Simulation summary

Crystal & Symmetry & Theory & Zr 4d orbital occupancy per atom & Band center ε_4d − E$_F$ of occupied Zr states [eV] & Rh 4d orbital occupancy per atom & Band center ε_4d − E$_F$ of occupied Rh states [eV] & In 5s orbital occupancy per atom & Band center ε_5s − E$_F$ of occupied In states [eV] \\
\hline
Zr2Rh2In3 & C2/m & DFT (r2SCAN) & 2.9 & -2.18 & 8.3 & -2.90 & 1.1 & -6.42 \\